DFT results

TiPt₂Zn₃ in C2/m was studied in r2SCAN meta-GGA, where its ΔEf equals -0.62 eV atom⁻¹. Within r2SCAN meta-GGA, V₆CrFe in Cmmm is found to have a ΔEf of -0.03 eV atom⁻¹. Measurements on Bi2O3 (monoclinic, P21/c) find a formation enthalpy of -574 kJ/mol (298 K). Within r2SCAN meta-GGA, Bi₂O₃ in R-3c is found to have a ΔEf of -1.24 eV atom⁻¹. Sr₂ZnAs in Amm2 was studied in r²SCAN+rVV10, where its ΔEf equals -0.83 eV atom⁻¹. C₁₆H₁₄O₇ in P-1 was studied in r²SCAN+rVV10, where its ΔEf equals -0.35 eV atom⁻¹. paraelastic NdP₅O₁₄ was studied in r2SCAN meta-GGA, where its ΔEf equals -2.53 eV atom⁻¹. Rh₂NiGa in Fm-3m was studied in r2SCAN meta-GGA, where its ΔEf equals -0.41 eV atom⁻¹. Rh₂ZnIn₅ in P4₂/m was studied in r2SCAN meta-GGA, where its ΔEf equals -0.39 eV atom⁻¹. Na₂AcInS₄ in Imma was studied in r2SCAN meta-GGA, where its ΔEf equals -1.54 eV atom⁻¹. Zr₃Rh₄Sn in Pm was studied in r2SCAN meta-GGA, where its ΔEf equals -0.79 eV atom⁻¹. Within r2SCAN meta-GGA, Gd3B2N4 in Immm is found to have a ΔEf of -1.55 eV atom⁻¹. Y₄Ni₂AlGe₄ in C2/m was studied in r2SCAN meta-GGA, where its ΔEf equals -0.84 eV atom⁻¹.